crystal; case; theory; remark; result
InGaZnO4 with an amorphous structure; "13 O atoms (those within 4 Å of the defect) at interstitial H (charge -1; as H on metal; nearest metals Zn at 1.7 Å, In at 1.8 Å, Zn at 2.8 Å, In at 2.8 Å and Ga at 2.9 Å)"; r²SCAN; "not checked against measurements; a learned potential made the glass; usually not the lowest form at this charge; without the cell's charged background, about 0.2 eV higher per unit of positive charge"; average initial-state O 1s core-level binding energy shift relative to the same atoms in the defect-free structure -0.12 eV
the gas-phase ion-pair formation e⁻ + InF2Cl → InF2⁺ + Cl⁻ + e⁻; -; CCSD(T)//ωB97X-D3(BJ); not checked against measurements; Eth (thermochemical, 0 K) 9.10 eV